gas-phase dissociative ionization e⁻ + Rh(allyl)2 → Rh(allyl)⁺ + allyl + 2 e⁻ / PBE0-D3(BJ)//ωB97X-D3(BJ) (remark: not checked against measurements) / minimum energy thermochemically required for the reaction at 0 K: 9.40 eV
the gas-phase dissociative electron attachment e⁻ + AlHI → AlI⁻ + H / PBE0-D3(BJ)//ωB97X-D3(BJ) (remark: not checked against measurements) / minimum energy thermochemically required for the reaction at 0 K: 1.01 eV
the gas-phase dissociative electron attachment e⁻ + Nb(NEt2)3 → Nb(NEt2)2⁻ + NEt2 / B2GP-PLYP-D3(BJ)//ωB97X-D3(BJ) (remark: not checked against measurements; spin-contaminated) / minimum energy thermochemically required for the reaction at 0 K: 3.34 eV
gas-phase dissociative electron attachment e⁻ + SeMe(vinyl) → Se(vinyl)⁻ + CH3 / ωB97M-V//ωB97X-D3(BJ) (remark: not checked against measurements) / minimum energy thermochemically required for the reaction at 0 K: 0.57 eV
gas-phase dissociative electron attachment e⁻ + SiH2(OSiMe3) → SiH(OSiMe3) + H⁻ / PBE0-D3(BJ)//ωB97X-D3(BJ) (remark: not checked against measurements) / minimum energy thermochemically required for the reaction at 0 K: 1.92 eV
gas-phase ion-pair dissociation e⁻ + CHBrI → CBrI⁺ + H⁻ + e⁻ / B2GP-PLYP-D3(BJ)//ωB97X-D3(BJ) (remark: not checked against measurements) / minimum energy thermochemically required for the reaction at 0 K: 11.60 eV
gas-phase dissociative ionization e⁻ + Ni(vtms)(CO)2 → Ni(CO)2 + SiMe3(vinyl)⁺ + 2 e⁻, vtms: vinyltrimethylsilane / r2SCAN-D4//ωB97X-D3(BJ) (remark: not checked against measurements) / minimum energy thermochemically required for the reaction at 0 K: 10.54 eV
ion-pair channel e⁻ + SnO(OH)₂(g) → SnO(OH)⁺(g, rearranged) + OH⁻(g) + e⁻ / PBE0-D3(BJ)//ωB97X-D3(BJ) (remark: not checked against measurements) / minimum energy thermochemically required for the reaction at 0 K: 10.00 eV
gas-phase DEA channel SiF₃(OAc) + e⁻ → SiF₃ + OAc⁻ / r2SCAN-D4//ωB97X-D3(BJ) (remark: not checked against measurements) / minimum energy thermochemically required for the reaction at 0 K: 2.04 eV
the gas-phase dissociative ionization e⁻ + BeI2 → BeI⁺ + I + 2 e⁻ / PBE0-D3(BJ)//ωB97X-D3(BJ) (remark: not checked against measurements) / minimum energy thermochemically required for the reaction at 0 K: 12.29 eV
the gas-phase dissociative ionization e⁻ + MoCl2(OEt) → MoCl(OEt) + Cl⁺ + 2 e⁻ / B2GP-PLYP-D3(BJ)//ωB97X-D3(BJ) (remark: not checked against measurements) / minimum energy thermochemically required for the reaction at 0 K: 17.16 eV
dissociative electron ionisation of an isolated AlF₃(C₂H₄) molecule into AlF₂(C₂H₄)⁺, atomic fluorine and 2 outgoing electrons / CCSD(T)//ωB97X-D3(BJ) (remark: not checked against measurements) / minimum energy thermochemically required for the reaction at 0 K: 13.70 eV
gas-phase dissociative ionization e⁻ + BBr3(SMe2) → BBr2(SMe2) + Br⁺ + 2 e⁻ / B2GP-PLYP-D3(BJ)//ωB97X-D3(BJ) (remark: not checked against measurements) / minimum energy thermochemically required for the reaction at 0 K: 15.60 eV
RhH(CO)₂⁻ + CO channel of dissociative attachment to RhH(CO)₃ in the gas phase / B2GP-PLYP-D3(BJ)//ωB97X-D3(BJ) (remark: not checked against measurements) / minimum energy thermochemically required for the reaction at 0 K: 0.19 eV
gas-phase dissociative ionization e⁻ + GaMeCl2 → GaMeCl⁺ + Cl + 2 e⁻ / r2SCAN-D4//ωB97X-D3(BJ) (remark: not checked against measurements) / minimum energy thermochemically required for the reaction at 0 K: 11.43 eV
the gas-phase dissociative ionization e⁻ + SiCl3(NSi2H6) → SiCl2(NSi2H6)⁺ + Cl + 2 e⁻ / CCSD(T)//ωB97X-D3(BJ) (remark: not checked against measurements) / minimum energy thermochemically required for the reaction at 0 K: 11.63 eV
Mo(CO)₂⁺ + NO + 2e⁻ channel in electron ionization of gas-phase Mo(CO)₂(NO) / ωB97M-V//ωB97X-D3(BJ) (remark: not checked against measurements; unsure, as CCSD(T) disagrees) / minimum energy thermochemically required for the reaction at 0 K: 9.07 eV
the gas-phase dissociative ionization e⁻ + GaH3(NMe3) → GaH2(NMe3) + H⁺ + 2 e⁻ / r2SCAN-D4//ωB97X-D3(BJ) (remark: not checked against measurements) / minimum energy thermochemically required for the reaction at 0 K: 17.06 eV
gas-phase dissociative ionization e⁻ + AlMe2(O2CH) → AlMe(O2CH) + CH3⁺ + 2 e⁻ / CCSD(T)//ωB97X-D3(BJ) (remark: not checked against measurements) / minimum energy thermochemically required for the reaction at 0 K: 13.51 eV
gas-phase dissociative electron attachment e⁻ + GeH3(iPr) → GeH3 + iPr⁻ / B2GP-PLYP-D3(BJ)//ωB97X-D3(BJ) (remark: not checked against measurements) / minimum energy thermochemically required for the reaction at 0 K: 3.37 eV
the gas-phase dissociative ionization e⁻ + dmp → (CH3)2NCH2CH2 + CH2⁺ + 2 e⁻, parent molecule: 3-dimethylaminopropyl radical / PBE0-D3(BJ)//ωB97X-D3(BJ) (remark: not checked against measurements) / minimum energy thermochemically required for the reaction at 0 K: 14.64 eV
gas-phase ion-pair formation e⁻ + GaH2(NMe3) → GaH(NMe3)⁺ + H⁻ + e⁻ / r2SCAN-D4//ωB97X-D3(BJ) (remark: not checked against measurements) / minimum energy thermochemically required for the reaction at 0 K: 8.02 eV
gas-phase dissociative electron attachment e⁻ + MgCl(NHMe) → Mg(NHMe) + Cl⁻ / ωB97M-V//ωB97X-D3(BJ) (remark: not checked against measurements) / minimum energy thermochemically required for the reaction at 0 K: 1.34 eV
gas-phase dissociative electron attachment e⁻ + GeMe3(OH) → GeMe3⁻ + OH / B2GP-PLYP-D3(BJ)//ωB97X-D3(BJ) (remark: not checked against measurements) / minimum energy thermochemically required for the reaction at 0 K: 3.40 eV